Simulation summary

Task: estimate the rev-vdW-DF2 result for the band of the antisymmetric C-H stretch of CH3 bonded to Si (4 modes per cell) at the reacting site after the step O-H* + SiMe3(OEt) → O-SiMe2(OEt)* + CH4 on hydroxylated α-cristobalite SiO₂(101) (single silanols, 4.9 OH/nm²) (1.6 nm² cell) (remark: the product may have lower forms).
Answer: mean length of the stretching bonds 1.102 Å